Simulation summary

1. the reaction BH2I* → BHI* + H* on Cu(111): r²SCAN+rVV10//rev-vdW-DF2 (remark: the same calculation in rev-vdW-DF2 missed its lab check; only an estimate, as no saddle converged; a reactant or product has no intact minimum) transition-state energy relative to the gas-phase reactant -0.41 eV
2. bare TiN(100) versus amorphous Si3N4 with 4.3 NH2 and 4.3 NH per nm², initial uptake of tricarbonyl(2,3-dimethylbutadiene)ruthenium after the inhibitor aniline (100 Pa; a full layer wherever it stays), precursor at 10 Pa: transition-state theory on optB88-vdW//r²SCAN+rVV10 (no better than guessing on published processes) (remark: r2SCAN+rVV10 missed its lab check on sticking probabilities; first steps on ideal surfaces, not a film's selectivity; one patch of a glass that a learned potential made; the slab has a lower form; this approach missed its lab check on selectivity; uptake on TiN(100) is rough) lg of the uptake rate on TiN(100) relative to that on Si3N4, at 150 °C -33.7, lg of the uptake rate on TiN(100) relative to that on Si3N4, at 250 °C -27.7, lg of the uptake rate on TiN(100) relative to that on Si3N4, at 350 °C -23.7
3. CHOH(ads) → CH(ads) + OH(ads) on Ru(10-15): harmonic transition-state theory on RPBE//rev-vdW-DF2 lg(k_fwd/s⁻¹) at 200 °C 3.8, lg(k_fwd/s⁻¹) at 300 °C 5.3, lg(k_fwd/s⁻¹) at 400 °C 6.3, log10 of the reverse rate constant in s⁻¹ at 300 °C, per site at unit coverages -6.3
4. hydroxylated α-Al2O3(0001), with 15.3 bridging OH per nm², surface O atom (bonded to 2 Al, and to Hf of the adsorbate; accepting an H bond from O; level with the adsorbate-free surface's top heavy atom) beside the adsorbed product of the step O-HfCl3* + H2O → O-HfCl2(OH)* + HCl (earlier: HfCl4 binds at O-H and loses Cl as HCl), coverage 0.73 per nm²: PBEsol ΔSCF on r²SCAN+rVV10 geometries (remark: its lab check passed, but had no case like this; the product may have lower forms) O 1s binding energy (referenced to the vacuum level of the adsorbate-free surface, calibrated to one measured line) 534.24 eV, O 1s relative binding energy (substrate line set to zero) -0.10 eV
5. rutile TiO2 codoped with 2 Sc_Ti and 1 W_Ti per 8 f.u., stress-free orthorhombic cell (Imm2), most stable ordering examined, axes of the rutile prototype with a ≤ b, constant-strain values for one domain at 0 K: DFT (LDA) (remark: the same calculation in r2SCAN+rVV10 missed its lab check; the cell is polar, so this may be a frozen ferroelectric's response; undoped rutile TiO2 comes out much too soft) large-signal ε_r (E ∥ c, ±1 MV/cm) 101, field-induced polarization at 1 MV/cm along the c axis 8.86 μC/cm², W_st (1 MV/cm, E ∥ c) 4.37 J/cm³
6. initially bare CoSi2(111), ending in a Si-Co-Si trilayer, after adsorbing 3.6 F per nm², reaction F(g) → F(surface), surface unit cell of 1.10 nm²: rev-vdW-DF2//r²SCAN+rVV10 (remark: not checked against measurements) avg. reaction energy, zero to current coverage -5.00 eV
7. a free-standing (112) film of 8 cation layers cut from tetragonal (P42/nmc) HfO2, indexed on a 3.6 × 3.6 × 5.2 Å cell, with 2 H2O taken up on each face per 36 Å² cell: LDA on r²SCAN+rVV10 geometries (remark: not checked against measurements) total energy of the corresponding bulk phase relative to the bulk m-phase (P21/c) 114.6 meV per cation
8. Ru3 cluster on a (101)-oriented α-cristobalite SiO2 substrate with an areal density of 4.9 Si-CH3/nm²: r²SCAN+rVV10 (remark: this method missed its lab check; reactions weren't searched for, so a lower one may exist) energy of the surface-bond-breaking configuration relative to the lowest-energy intact configuration -0.55 eV
9. gas-phase dissociative electron attachment e⁻ + Si(OMe)(OEt) → Si(OEt)⁻ + OCH3: CCSD(T)//ωB97X-D3(BJ) (remark: not checked against measurements) thermochemical reaction threshold ΔE(0 K) 4.37 eV
10. aqueous conversion of [Ru(C2H3O2)2(H2O)4]⁺ (octahedral, doublet, ligand bound by 2 carboxyl O) to [Ru(C2H3O2)(C2H4O2)(OH)(H2O)3]⁺ (octahedral, doublet, ligand bound by 2 carboxyl O, protonated at carboxyl O), balanced by liquid water; ligand, in any protonation state: acetate: LC-ωPBE-D3(BJ)/SMD//B3LYP-D4 with no outer waters (remark: not checked against measurements) ΔG⦵ at 25 °C 3.6 kJ/mol
11. 4H-silicon carbide, oxygen–oxygen defect pair (O_{C}–O_{C}), 4H polytype, charge +1, spin 1/2, on the hexagonal site of C and the hexagonal site of C, about C1 symmetry, nucleus: Si with 1 O at 1.68 Å, 2 C at 1.87 to 1.88 Å and 1 Si at 2.36 Å, 3.06 Å from the atom with the most spin: DD-PBE0 on HSE06 geometries (remark: this charge is never the stable one; the isotropic part lacks core polarization) isotropic hyperfine interaction with the ²⁹Si nucleus -51.0 MHz, A_dip(²⁹Si) (A∥ = A_iso + 2A_dip) -9.40 MHz
12. La3Ni3Zn (Cmcm, orthorhombic), relaxed using the r2SCAN functional, a the shortest axis and c the longest: DFT-HSE06 average Fermi velocity 3.89 ×10⁵ m/s
13. P21/c HfO2 with 3.12% of the cations replaced by La and 3.12% by Ta, σ = 0, single SQS configuration, Hf30LaTaO64: r²SCAN+rVV10 average low-frequency dielectric constant at constant strain 18.0, smallest principal component of the clamped static dielectric tensor 14.7, middle eigenvalue of the static dielectric tensor at fixed strain 18.8, largest principal static relative permittivity ε^S 20.5
14. anatase TiO2 (I41/amd), interstitial H next to interstitial H, charge +2, atom: O with 1 H at 0.98 Å and 3 Ti at 2.09 to 2.20 Å, 1.0 Å from the defect: DFT-r2SCAN ground-state partial charge on oxygen from Bader analysis -1.33 e, Bader charge difference Δq of O (defective minus pristine crystal) -0.17 e
15. bare W(110), ordered monolayer of the sulfonic acid C4H10O3S (R-SO3H → RSO3* + ½ H2, R = butyl), 3.54 molecules per nm², 1 per cell: r²SCAN+rVV10 on rev-vdW-DF2 geometries (remark: this kind of calculation missed its lab check; such changes were mostly too negative) change in work function after coating (Δφ) -3.17 eV
16. amorphous W4N, spin-restricted: RPBE on rescaled r²SCAN cells (remark: not checked against measurements; a learned potential made the glass) mass per unit volume 16.95 g/cm^3
17. electron-impact cracking of SiCl2(AsH3) gas to SiCl(AsH3)⁺ + Cl + 2e⁻: r²SCAN-D4//ωB97X-D3(BJ) (remark: not checked against measurements) thermochemical reaction threshold ΔE(0 K) 10.86 eV
18. La3HfSb5 (P63/mcm, hexagonal), crystal structure from r2SCAN: DFT-r2SCAN (remark: without dispersion, so weakly bound layers or chains may lie too far apart) specific Sharvin conductance, (0001) plane 0.275 ×10¹⁵ S/m², specific Sharvin conductance, (10-10) plane 0.108 ×10¹⁵ S/m², specific Sharvin conductance, (11-20) plane 0.111 ×10¹⁵ S/m², specific Sharvin conductance, (10-11) plane 0.242 ×10¹⁵ S/m²
19. rutile-based superlattice of TiO2 and HfO2 layered parallel to the (100) plane, 5 and 1 cation planes in turn, stress-free, space group P2, the ideal rutile cell's axes, single domain at 0 K and fixed strain: DFT-PBEsol (remark: the same calculation in r2SCAN+rVV10 missed its lab check; the rutile cell can't hold a distortion that may lower it; functionals disagree on whether it's polar; the cell is polar, so this may be a frozen ferroelectric's response; undoped rutile TiO2 comes out much too soft) lowest principal static k-value 88.8, intermediate principal value of the static permittivity tensor 111, static dielectric constant ε_s (largest principal component) 129
20. amorphous InGaZnO4 of low density (4.75 g/cm³), O atom (bonded to 1 In and 2 Zn; 3.53 Å from the defect) at an O vacancy (charge +2; the missing O was bonded to 1 In, 1 Ga and 1 Zn; nearest metals In at 2.3 Å, Zn at 2.4 Å, Ga at 2.7 Å, Zn at 2.9 Å and Zn at 3.5 Å): DFT-r2SCAN (remark: such values missed their lab check; a learned potential made the glass; includes a lasting rearrangement of the glass) ¹⁷O NMR quadrupolar coupling parameter C_Q 4.09 MHz, electric-field-gradient (EFG) asymmetry η 0.68
21. Ni(CH2CHCH2)* → Ni(CH2CHCH)* + H* on Al/Ni-terminated NiAl(110) with 6.4 preadsorbed Al(CH3) per nm², 0.94 nm² surface supercell: optB88-vdW//rev-vdW-DF2 (remark: the same calculation in rev-vdW-DF2 missed its lab check on clean surfaces' barriers; the layer rearranges into a higher form than its reference, and a lower one may exist) E_TS − E_IS, with the adsorbed reactant as initial state 1.27 eV, coverage-induced shift of the transition-state energy from its clean-surface value, both relative to the gas phase 0.17 eV
22. Si(nPr)Cl3 adsorbed on bare β-Mo2N(001), adsorbed as the whole molecule, 0.69 per square nanometre: r²SCAN+rVV10 (remark: the surface is metastable, as it has a lower form; at best metastable, as a reacted form is lower in r2SCAN+rVV10; a bond of the surface opens) E_def(surface) 1.13 eV, deformation energy of the adsorbate 3.16 eV, interaction energy between the deformed adsorbate and the deformed surface -6.39 eV, nonlocal vdW term of the adsorption energy -0.74 eV
23. gas-phase dissociative ionization e⁻ + AlH(NMe2)2 → Al(NMe2)2⁺ + H + 2 e⁻: B2GP-PLYP-D3(BJ)//ωB97X-D3(BJ) (remark: not checked against measurements) thermochemical reaction threshold ΔE(0 K) 9.84 eV
24. AlB2-type hafnium diboride, crystal structure from r2SCAN: r²SCAN + SOC + Boltzmann transport with a constant mean free path (remark: the same calculation in r2SCAN missed its lab check) 1/(e·abs(mean R_H)) at 295 K 0.393 ×10²² cm⁻³, μ_H(295 K) per nm of mean free path 7.02 cm²/Vs
25. gas-phase ion-pair process e⁻ + ZrCl2(NH2)2 → ZrCl2(NH2)⁺ + NH2⁻ + e⁻: r²SCAN-D4//ωB97X-D3(BJ) (remark: not checked against measurements) thermochemical reaction threshold ΔE(0 K) 10.62 eV
26. β-silicon nitride, silicon–vacancy defect pair (Si_{N}–V_{N}), charge -3, spin 1/2, on the N site with 3 Si at a mean 1.74 Å and the N site with 3 Si at a mean 1.74 Å, about C1 symmetry, nucleus: Si with 4 N at 1.69 to 1.75 Å, 5.23 Å from the atom with the most spin: PBEsol on HSE06 geometries (remark: the isotropic part lacks core polarization) isotropic hyperfine interaction with the ²⁹Si nucleus -52.6 MHz, A_dip(²⁹Si) (A∥ = A_iso + 2A_dip) -1.99 MHz
27. amorphous InGaO_x (In/Ga = 1/1), O atom (bonded to 2 In and 1 Ga at 1.86 to 2.24 Å), defect-free quenched configuration #3: LAK on r²SCAN geometries (remark: such values missed their lab check; a learned potential made the glass) ¹⁷O NMR quadrupolar coupling parameter C_Q 5.29 MHz
28. SiO2/4H-SiC stack with (0001) and (000-1) interfaces (model 3), C atom (bonded to 3 Si at 1.78 to 1.79 Å; 0.0 Å from the defect's centre; 0.8 Å into the 4H-SiC from the interface at the C face (000-1) of 4H-SiC) at a C dangling bond (backed by three Si) (charge -1; 0.8 Å into the 4H-SiC from the interface at the C face (000-1) of 4H-SiC) in a stack: r²SCAN ΔSCF on HSE06 geometries (remark: atoms' shifts narrowly missed their lab check; one small model of the interface) ΔBE (C 1s, same atom, with defect minus without) -2.50 eV
29. gas-phase reaction YPhCl2 → YCl2 + Ph: a collision-limit estimate on ωB97M-V//PBE0-D3(BJ) (remark: not checked against measurements) log10 of an upper bound on the high-pressure rate constant in s⁻¹ at 200 °C -19.1, log10 of an upper bound on the high-pressure rate constant in s⁻¹ at 300 °C -12.5, log10 of an upper bound on the high-pressure rate constant in s⁻¹ at 400 °C -7.9
30. single gas-phase pair of neutral Mg and Nb atoms, state: lowest found, energy reference: free atoms: scalar-relativistic MP2 (remark: not checked against measurements) E_int at R = 0.25 Å 5706.9 eV, E_int at R = 0.3 Å 3715.5 eV, E_int at R = 0.35 Å 2546.9 eV, E_int at R = 0.4 Å 1825.7 eV, E_int at R = 0.45 Å 1347.2 eV, E_int at R = 0.5 Å 997.2 eV
31. GaN (gallium(III) nitride), magnesium–vacancy defect pair (Mg_{Ga}–V_{N}), charge +1, spin 1/2, about Cs symmetry, nucleus: Ga with 4 N at 1.93 to 2.00 Å, 6.25 Å from the atom with the most spin: r²SCAN on HSE06 geometries (remark: this charge is never the stable one; rough, as it's sensitive to the k-mesh; the isotropic part lacks core polarization; in a test radical the isotropic part was over 25% off the all-electron value) isotropic hf interaction constant a of ⁶⁹Ga 28.0 MHz, dipolar hyperfine coupling T(⁶⁹Ga) (A∥ = A_iso + 2T) 1.52 MHz
32. single gas-phase pair of neutral H and Ru atoms, lowest electronic state found, unrestricted calculation: scalar-relativistic LDA (remark: unlike r2SCAN's) excess of α over β electrons at an interatomic distance of 0.05 Å 1, excess of α over β electrons at an interatomic distance of 0.07 Å 1, excess of α over β electrons at an interatomic distance of 0.1 Å 1, excess of α over β electrons at an interatomic distance of 0.125 Å 1, excess of α over β electrons at an interatomic distance of 0.15 Å 1, excess of α over β electrons at an interatomic distance of 0.2 Å 1